Computed values

TPSS run on AlInCoRu (P4mm) finished: density of states N(E) averaged over approximately E_F ± 0.2 eV = 0.670 states/eV per atom, mean carrier speed at the Fermi energy = 3.214 10⁵ m/s
PBE run on TaGeC₂ (P6₃mc), at the lattice parameters of TaSiC₂ (remark: doubtful) finished: density of states N(E) averaged over approximately E_F ± 0.2 eV = 0.325 states/eV per atom
r2SCAN run on PbSn (Pm-3m) finished: density of states N(E) averaged over approximately E_F ± 0.2 eV = 0.587 states/eV per atom
MS2 run on Pb₂TiBeSr (P4/nmm), biaxial ε_∥ = +0.75%, (001) plane (remark: doubtful) finished: density of states N(E) averaged over approximately E_F ± 0.2 eV = 0.438 states/eV per atom, highest spin magnetic moment among all atomic sites = 1.333 μ_B
revPBE run on AlGaNAs (P3m1) finished: density of states N(E) averaged over approximately E_F ± 0.2 eV = 0.079 states/eV per atom
PW91 run on LaTiO2S (P4/mmm) finished: density of states N(E) averaged over approximately E_F ± 0.2 eV = 0.392 states/eV per atom
PBE run on ZrTiSi2 (Pmc21), +2% uniaxial strain along [001] finished: density of states N(E) averaged over approximately E_F ± 0.2 eV = 0.322 states/eV per atom
LDA run on CdFeO2 (P4/mmm) finished: density of states N(E) averaged over approximately E_F ± 0.2 eV = 0.551 states/eV per atom, mean carrier speed at the Fermi energy = 3.515 10⁵ m/s, spin polarisation of the electronic states near the Fermi level = -61.55 %, highest spin magnetic moment among all atomic sites = 2.680 μ_B
LDA run on Mo₂Ni (I4/mmm) finished: density of states N(E) averaged over approximately E_F ± 0.2 eV = 1.461 states/eV per atom, mean carrier speed at the Fermi energy = 2.013 10⁵ m/s
r2SCAN run on Al₄PtCuCo₂ (P1) finished: density of states N(E) averaged over approximately E_F ± 0.2 eV = 0.649 states/eV per atom
rSCAN run on HfZrC2 (R-3m) finished: density of states N(E) averaged over approximately E_F ± 0.2 eV = 0.128 states/eV per atom
revPBE run on PbGe₂SnTe₅ (P3m1) (remark: doubtful) finished: density of states N(E) averaged over approximately E_F ± 0.2 eV = 0.471 states/eV per atom
PBE run on Ru4GeSi3 (Pm) finished: density of states N(E) averaged over approximately E_F ± 0.2 eV = 0.713 states/eV per atom
PBEsol run on RuPdCoFe (Pmmm), at the lattice parameters of FeCoPdNi finished: density of states N(E) averaged over approximately E_F ± 0.2 eV = 1.181 states/eV per atom, mean carrier speed at the Fermi energy = 3.123 10⁵ m/s, spin polarisation of the electronic states near the Fermi level = 12.81 %, highest spin magnetic moment among all atomic sites = 2.298 μ_B
r2SCAN run on AlPb (C2/m) finished: density of states N(E) averaged over approximately E_F ± 0.2 eV = 0.416 states/eV per atom, mean carrier speed at the Fermi energy = 11.86 10⁵ m/s
PBEsol run on Cd₂MgTe₃ (Immm) (remark: doubtful) finished: density of states N(E) averaged over approximately E_F ± 0.2 eV = 0.300 states/eV per atom
PBE run on ScY (R-3m) (remark: doubtful) finished: density of states N(E) averaged over approximately E_F ± 0.2 eV = 1.736 states/eV per atom
vdW-DF run on Cu₃Ni (Cmme) finished: density of states N(E) averaged over approximately E_F ± 0.2 eV = 0.694 states/eV per atom, spin polarisation of the electronic states near the Fermi level = -41.97 %, highest spin magnetic moment among all atomic sites = 0.374 μ_B
r2SCAN run on WNbAs₂P₂ (Cm), uniaxial strain ε = +1.5% along [001] finished: density of states N(E) averaged over approximately E_F ± 0.2 eV = 0.444 states/eV per atom, strain energy E_s = 2.253 meV/atom, uniaxial stress (tension positive) = 2.994 GPa
PBE+D3(BJ) run on VZrHfTe₆ (P3m1) finished: density of states N(E) averaged over approximately E_F ± 0.2 eV = 0.487 states/eV per atom, spin polarisation of the electronic states near the Fermi level = 42.08 %, highest spin magnetic moment among all atomic sites = 1.342 μ_B
PBEsol+SOC run on NbHfSi₄ (Amm2) finished: density of states N(E) averaged over approximately E_F ± 0.2 eV = 0.467 states/eV per atom
PW91 run on tetrataenite (NiFe) finished: density of states N(E) averaged over approximately E_F ± 0.2 eV = 0.617 states/eV per atom, mean carrier speed at the Fermi energy = 4.671 10⁵ m/s, spin polarisation of the electronic states near the Fermi level = -30.52 %, highest spin magnetic moment among all atomic sites = 2.582 μ_B [observed: Fe0.5Ni0.5 (alloy, Fm-3m): ordered moment = 2.6 μB (for Fe, neutron diffraction and magnetometry)]
r2SCAN run on MoNbS₄ (P6̄m2) finished: density of states N(E) averaged over approximately E_F ± 0.2 eV = 0.422 states/eV per atom
PBEsol run on TaWO₄ (I4̄m2), at 12 GPa, initial structure F₂₂₂ finished: density of states N(E) averaged over approximately E_F ± 0.2 eV = 0.206 states/eV per atom, ΔH relative to I4̄m2 = 0.000 meV/atom